Computed values

1. the gas-phase dissociation MoCp2(OH) → MoCp(OH) + Cp: B2GP-PLYP-D3(BJ)//ωB97X-D3(BJ) (remark: not checked against measurements) bond dissociation energy at 0 K 3.40 eV
2. gas-phase dissociation YCp → Y + Cp: B2GP-PLYP-D3(BJ)//ωB97X-D3(BJ) (remark: not checked against measurements; a ground state's spin is unsure; an atom's spin-orbit lowering may be too small) bond dissociation energy at 0 K 4.22 eV
3. gas-phase dissociation SnH3(OSiMe3) → SnH2(OSiMe3) + H: PBE0-D3(BJ)//ωB97X-D3(BJ) (remark: not checked against measurements) bond dissociation energy at 0 K 3.02 eV
4. gas-phase dissociation Ta(NtBu)H2 → Ta(NtBu)H + H: PBE0-D3(BJ)//ωB97X-D3(BJ) (remark: not checked against measurements; a ground state's spin is unsure; lacks the spin-orbit correction) bond dissociation energy at 0 K 3.27 eV